Hf<sub>5</sub>NiSn<sub>3</sub> (space group P6<sub>3</sub>/mcm)
functional: r2SCAN meta-GGA
permittivity at 633 nm (ε1): 4.9
permittivity at 633 nm (ε2): 15

La<sub>2</sub>Mg<sub>3</sub>Ag (space group Pmm2)
functional: r2SCAN meta-GGA
permittivity at 633 nm (ε1): -14
permittivity at 633 nm (ε2): 18

NiRh2Al3 (space group P4/mmm)
functional: r2SCAN meta-GGA
permittivity at 633 nm (ε1): -2.2
permittivity at 633 nm (ε2): 12

Ti<sub>3</sub>ZnN (space group P6<sub>3</sub>/mmc)
functional: r2SCAN meta-GGA
permittivity at 633 nm (ε1): 5.2
permittivity at 633 nm (ε2): 26

Fe2PtAu (space group P4/mmm)
functional: r2SCAN meta-GGA
permittivity at 633 nm (ε1): -9.4
permittivity at 633 nm (ε2): 22

Zn<sub>2</sub>In<sub>2</sub>F<sub>7</sub> (space group C2/m)
functional: r2SCAN meta-GGA
permittivity at 633 nm (ε1): 2.9
permittivity at 633 nm (ε2): 0.31

Hf<sub>4</sub>Ir<sub>3</sub>Cu (space group I4/mmm)
functional: r2SCAN meta-GGA
permittivity at 633 nm (ε1): -3.0
permittivity at 633 nm (ε2): 15

ScNi<sub>6</sub>P<sub>4</sub> (space group P-6m2)
functional: r2SCAN meta-GGA
permittivity at 633 nm (ε1): 0.70
permittivity at 633 nm (ε2): 15

SrCoRuP2 (space group I-4m2)
functional: r2SCAN meta-GGA
permittivity at 633 nm (ε1): 2.3
permittivity at 633 nm (ε2): 13

Ti<sub>3</sub>NbAl<sub>2</sub> (space group P-3m1)
functional: r2SCAN meta-GGA
permittivity at 633 nm (ε1): 3.2
permittivity at 633 nm (ε2): 25

Pd3CuAl (space group Cmcm)
functional: r2SCAN meta-GGA
permittivity at 633 nm (ε1): -7.6
permittivity at 633 nm (ε2): 15

BaRh<sub>5</sub>Sb<sub>3</sub> (space group Cmcm)
functional: r2SCAN meta-GGA
permittivity at 633 nm (ε1): -3.9
permittivity at 633 nm (ε2): 21